rev-vdW-DF2 run on Al(CH₃) adsorbed on the (110) facet of Al₃Ti with Al as the terminating layer finished: Bader charge on the adsorbate (net) = -0.06 e, work function change upon adsorption at one adsorbate per 1.4 nm² = -0.13 eV, upper end of the adsorbate's harmonic vibrational spectrum = 3016 1/cm